Calculated properties

compound	symmetry	case	theory	remark	work function φ [eV]
Zr2O	-	(010) film, about 8 Å thick, with tin in place of the outermost zirconium	PBEsol	-	4.2
Ba2PtAuAl4	-	(010) film, about 8 Å thick, orientation given in the ordered crystal's axes, with indium in place of the outermost aluminum	GAM	-	3.5
(110) PuRu surface	#221	slab thickness = 4.7 Å	PBEsol	doubtful	3.4
NiCo2Ge2	P-6m2	(11-20) surface, 3.9 Å film	r²SCAN	not the ground state	4.8
(10-10) MgZn2-type KNa2 surface	-	slab thickness = 6.3 Å	PBEsol	-	2.5
(110) V3Cr2Ru surface	#123	slab thickness = 8.2 Å	HISS	-	4.7
(100) CaCu2Al2 surface	#129	slab thickness = 6.2 Å	PBEsol	-	3.7
Fe5Rh	C2/m	(100) surface, 17.2 Å film	r²SCAN	-	3.7
MnS2	#166	sheet, 2 monolayers	rMS-RPBEl	-	5.5
(11-20) Hf2PdP2 surface	#194	slab thickness = 7.8 Å	rev-vdW-DF2	-	4.6
Zr2MnRh	-	(110) film, about 11 Å thick, with nickel in place of the outermost manganese	HSE06	-	4.0
Au6GeBi2	P-3m1	(0001) surface, 5.8 Å film	HSE03	-	4.8
(001) Ta2Cr surface	#139	slab thickness = 9.7 Å	PBEsol	-	4.2
CrRu5	Cm	(010) surface, 5.3 Å film	r²SCAN	-	4.5
La5ScZn4	-	(110) film, about 8 Å thick, with copper in place of the outermost zinc	vdW-DF-C09	-	2.2
(100) Ca2LaIr surface	#62	slab thickness = 3.8 Å	HSE06	-	2.6